DFT results

We ran hybrid DFT (HSE06) on O-site P ($\mathrm{P_{O}}$) in beta-Ga$_{2}$O$_{3}$ (#12) (charge +2, spin 1/2, on the O site with 3 Ga at a mean 1.91 Å, about C1 symmetry, nucleus: P with 1 O at 1.64 Å and 2 Ga at 2.24 to 2.38 Å, part of the defect and with the most spin) (remark: this charge is never the stable one) and found that its net spin within the atom's Voronoi cell is 0.590 electrons, its s-projected spin magnetization within the atom's PAW sphere is 0.015 electrons, its p-orbital spin population in the atom's PAW sphere is 0.348 electrons and its atomic d spin population ρ$_{d}$ (PAW sphere) is 0.008 electrons.
We ran rev-vdW-DF2 on Pt(MeCp)(CH3)2 adsorbed on Pt(111) and found that its shortest Pt_ads–Pt_surf distance is 2.62 Å, its nearest-neighbour C_ads–Pt_surf distance is 2.10 Å, its largest Pt-C bond length inside the adsorbate is 2.08 Å and its largest C-C bond length inside the adsorbate is 1.52 Å.
We ran r2SCAN+rVV10 on an adsorbed Au adatom on a free-standing single puckered layer of SnSe (remark: such values missed their lab check) and found that its (+1/-1) charge transition level above the VBM is 0.80 eV, its (+1/-1) charge transition level below the CBM is 0.59 eV and its vacuum-aligned ε(+1/-1) is -3.85 eV.
When an O atom (bonded to 2 Hf at 1.99 to 2.54 Å and 1 Zr at 2.04 Å; 2.7 Å from the defect's centre; 3.1 Å into the orthorhombic Hf0.5Zr0.5O2 from the interface) at an O vacancy (charge -2; 5.7 Å into the orthorhombic Hf0.5Zr0.5O2 from the interface) in a stack of (100)-oriented orthorhombic Hf$_{0.5}$Zr$_{0.5}$O$_{2}$ on amorphous SiO$_{2}$ is calculated with PBEsol ΔSCF on HSE06 geometries (remark: atoms' shifts narrowly missed their lab check; one small model of the interface; the alloy is an ordered stand-in), the O 1s binding energy shift with respect to the same atom without the defect is -0.25 eV, the initial-state term of ΔE$_{B}$(O 1s) relative to the same atom in the defect-free model is -0.10 eV and the final-state relaxation contribution to the O 1s BE shift vs. the same atom with no defect is -0.15 eV.
We ran HSE06-D3(BJ)//r2SCAN+rVV10 on a neutral C atom on N's site in clean GaN(0001) with a 2×2 Ga-adatom reconstruction (A = 1.05 nm² per surface cell) (remark: r2SCAN+rVV10 missed its lab check; the polar slab has an unscreened field) and found that its E$_{seg}$(6→2), negative = favourable is -0.60 eV and its segregation energy from layer 6 to layer 4, negative if favorable is -0.32 eV.
When Mg on Zn's site next to a vacancy of Zn in InGaZnO4 (P2/m) (Ga and Zn ordered in rows, charge -1, spin 1/2, about C1 symmetry, nucleus: O with 3 In at 2.09 to 2.10 Å, 3.08 Å from the atom with the most spin) is calculated with hybrid DFT (HSE06) (remark: this charge is never the stable one), the ¹⁷O A$_{iso}$ is -8.40 MHz, the b(¹⁷O) in A∥ = a + 2b is -5.75 MHz, the oxygen-17 quadrupole coupling constant (QCC) is 3.55 MHz, the quadrupolar asymmetry parameter η$_{Q}$ is 0.16, the net spin within the atom's Voronoi cell is 0.032 electrons and the s-projected spin magnetization within the atom's PAW sphere is 0.001 electrons.
When a free pair of neutral beryllium and chlorine atoms (pair energy minus the sum of the isolated-atom energies, lowest state found) is calculated with scalar-relativistic LDA (remark: not checked against measurements), the E$_{int}$ at R = 0.07 Å is 8839.1 eV, the E$_{int}$ at R = 0.1 Å is 5256.5 eV, the E$_{int}$ at R = 0.125 Å is 3703.8 eV, the E$_{int}$ at R = 0.15 Å is 2747.5 eV, the E$_{int}$ at R = 0.2 Å is 1680.1 eV and the E$_{int}$ at R = 0.25 Å is 1113.8 eV.
When the reaction Ru(tmm)(CO)3 → Ru(tmm)(CO)2* + CO (Ru(tmm)(CO)3 = tricarbonyl(trimethylenemethane)ruthenium) at a full inhibitor layer of 2,2,6,6-tetramethyl-3,5-heptanedione (enol) (bound by Hthd + OH* → C11H19O2* + H2O; 1.4 per nm²) on amorphous SiO$_{2}$ surface with an OH density of 4.1 nm⁻² (A = 1.45 nm² per cell) is calculated with HSE06-D3(BJ)//r2SCAN+rVV10 (remark: not checked against measurements; one patch of a glass that a learned potential made; the reference layer relaxed to a lower form; the separated products may be too high; the slab has a lower form), the overall energy change of reaction from isolated reactants to isolated products is 1.48 eV.